Simulation summary

According to ωB97M-V//ωB97X-D3(BJ), the gas-phase dissociation SbCl3(NH3)⁻ (in loosely held pieces) → SbCl2(NH3)⁻ (as loosely held pieces) + Cl (remark: not checked against measurements; a ground state's spin is unsure) has a dissociation energy at 0 K of 3.26 eV. At the GGA-PBEsol level, a lone W ad-atom on Cu(100) (remark: the same calculation in r2SCAN+rVV10 missed its lab check on barriers; functionals disagree on its spin) shows an E$_a$ for hopping along the fast-diffusion direction of 0.848 eV and an exchange-mechanism migration barrier of the adatom at the surface of 0.527 eV. According to r²SCAN+rVV10, CO adsorbate on hydroxylated rutile SnO$_2$(110) with surface densities of 4.7 nm⁻² terminal OH and 4.7 nm⁻² bridging OH (adsorbed without dissociation, 0.78/nm²) (remark: not checked against measurements; depends on the slab's thickness) has an E$_{slab}$+ads − E$_{slab}$ − E$_{ads}$,free of -0.21 eV. According to r²SCAN-D4//ωB97X-D3(BJ), gaseous 4-MeOC6H4NH2 (name: 4-methoxyaniline) (remark: not checked against measurements; the ion is at best metastable) has an AEA (anion consists of loosely bound fragments) of -0.37 eV and a negative-ion vertical detachment energy (ion made up of loosely held fragments) of 2.31 eV. According to RPBE ΔSCF on r²SCAN+rVV10 geometries, a Cl atom (bonded to 2 Ru and Al of the surface; one of 3 alike) of reacted GeCl4 (split into ClGe (on Ru) and 3 × Cl (on Al and Ru)) on bare RuAl(110) (coverage 1.00 per nm²) (remark: its lab check passed, but had no case like this; other products may be lower) has a Cl 2p3/2 binding energy (referenced to the Fermi level, calibrated to one measured line) of 198.94 eV. According to r²SCAN + Landauer transport, interstitial O at the asymmetric 22° grain boundary (10 -9 -1 7)/(5 -11 6 7) in hcp Ru (site ranked 3 of 136 from the most stable by a learned potential, 0.84 solute atoms per nm²) (remark: this method missed its lab check on pure metals' clean boundaries; the solute changed the boundary's structure) has a solute-induced increase in specific grain boundary resistance of -0.021 fΩ m², a resistance–area product (RA) of 0.641 fΩ m², an average reflection probability R for electrons incident from the (10 $\bar{9}$ $\bar{1}$ 7) grain of 49.9 %, an average reflection probability R for electrons incident from the (5 $\bar{1}$1 6 7) grain of 51.1 % and an area-normalized Landauer conductance of 0.7872 ×10¹⁵ S/m². According to transition-state theory on rev-vdW-DF2//r²SCAN+rVV10, the reaction C5HF6O2* + H* → Hhfac at a full inhibitor layer of hexafluoroacetylacetone (enol) (bound by Hhfac + NH2* → C5HO2F6* + NH3; 1.7 per nm²) on amorphous Si$_3$N$_4$ film surface with NH$_2$ and NH site densities of 4.3 and 4.3 nm⁻², respectively (simulation cell cross-section 1.16 nm²) (remark: r2SCAN+rVV10 missed its lab check on layers' densities and losses; its edge-sharing tetrahedra may be unusually reactive; one patch of a glass that a learned potential made; the slab has a lower form) has an Arrhenius activation energy for the forward reaction (250 °C) of 3.51 eV, a base-10 logarithm of the forward rate constant in s⁻¹ at 250 °C of -20.5, a base-10 logarithm of the reverse rate coefficient in s⁻¹ at 250 °C of 8.8, a k$_B$ T² d ln k$_{des}$/dT for the gaseous product at 250 °C of 0.55 eV and a log10(k$_{des}$/s⁻¹) of the gaseous product at 250 °C of 12.3. At the r²SCAN level, HfO$_2$ (Pca2₁) ((001) layer strained biaxially by -1%, no domain walls, long axis as 1 and polarization direction as 3, fluorite taken as the nonpolar reference) (remark: not checked against measurements) shows a clamped-film piezoelectric coefficient d$_{33}$,f along the film normal of -2.25 pm/V. At the RPBE//r²SCAN+rVV10 level, the reaction C2H2(g) → C2H2* (addition to dangling bonds; one C atom bonds to the bare site) at a bare C atom at a step's edge on 4H-SiC(0001) with single-bilayer steps and hydrogen passivation everywhere but the reaction site (H bonded to a neighbouring C, A = 2.62 nm² per cell) (remark: r2SCAN+rVV10 missed its lab check on barriers) shows a transition-state energy relative to the adsorbed state of 0.52 eV, an apparent barrier referenced to separated reactants of 0.61 eV, a reverse activation barrier E$_a$(rev) of 0.87 eV and an overall activation energy, largest rise from any state to a later one of 0.61 eV. At the transition-state theory on rev-vdW-DF2//r²SCAN+rVV10 level, the reaction H* + H* → H2(g) (recombinative desorption) at facing atoms of two dimer rows (Si-H and Si-H) on clean Si(001)-(2×1) apart from the reaction site (periodic surface cell, 2.36 nm²) (remark: r2SCAN+rVV10 missed its lab check on barriers; a bare dimer is flat rather than buckled in some state; a spin crossing wasn't calculated; a state with two lone dangling bonds may have a lower, spin-polarized form; its electronic state is in doubt) shows a log10 of k in 1/s for the activated step at a temperature of 400 °C of -2.7, a log10 of k in 1/s for the activated step at a temperature of 600 °C of 1.0, a log10 of k in 1/s for the activated step at a temperature of 800 °C of 3.3 and a log10 of k in 1/s for the activated step at a temperature of 1000 °C of 5.0. According to B2GP-PLYP-D3(BJ)//ωB97X-D3(BJ), dissociative ionization of gaseous CFClBr into CFCl + Br⁺ + 2 e⁻ by electron impact (remark: not checked against measurements) has a 0 K thermochemical limit for the reaction of 13.58 eV. According to rev-vdW-DF2, gaseous AlC9H19N2, the monomer of Al2(C7H13N2)2(Me)4 (C7H13N2 has SMILES CC(C)[N-]C1=NCCC1) (from the crystal with space group P21/c, 2 formula units per primitive cell) has a μ of 3.90 D and a lowest ω$_{harm}$ of 27 cm^-1. According to HSE, a vacancy of O next to a vacancy of Zr in monoclinic ZrO2 (space group P21/c) (in its lowest form at each charge) (remark: not checked against measurements) has a minimum principal component of the elastic dipole tensor, charge state -2, Fermi level at the valence band maximum (positive for expansion) of -1.9 eV, a median eigenvalue of P$_{ij}$ for q = -2 and E$_F$ = E$_v$ (positive = lattice expansion) of 4.1 eV and a largest elastic dipole eigenvalue at charge -2, Fermi energy at the valence-band maximum (positive if the lattice expands) of 9.6 eV. At the scalar-relativistic LDA level, the isolated neutral Si–Kr diatomic system (lowest electronic state found, relative to the separated-atom limit) (remark: not checked against measurements) shows an interaction energy at a separation of 0.5 Å of 1037.5 eV, an interaction energy at a separation of 0.6 Å of 587.5 eV, an interaction energy at a separation of 0.7 Å of 349.9 eV, an interaction energy at a separation of 0.8 Å of 224.0 eV, an interaction energy at a separation of 0.9 Å of 150.6 eV and an interaction energy at a separation of 1 Å of 103.6 eV. According to rev-vdW-DF2, C$_2$H$_2$(ads) → CHC(ads) + H(ads) on CoSi(100) with mixed Co/Si termination has a C-H bond length in the transition state (breaking bond) of 1.78 Å, an imaginary frequency of the transition state (magnitude, rigid slab) of 605 cm^-1, a total net Bader charge of the adsorbed species in the TS geometry of -1.59 e and a zero-point energy correction to the forward activation energy of -0.15 eV. At the r²SCAN+rVV10 level, Ti-doped t-Hf$_{0.5}$Zr$_{0.5}$O$_2$ (P42/nmc, 6.25% Ti on cation sites) (Hf$_{15}$Zr$_{15}$Ti$_2$O$_{64}$ SQS supercell, one configuration, matched to the polar phase's (001) plane at -1% biaxial strain, own lowest-energy orientation) (remark: not checked against measurements) shows a shortest pseudocubic lattice parameter of 4.968 Å, a second-longest pseudocubic lattice parameter of 5.089 Å and a longest pseudocubic lattice parameter of 5.190 Å.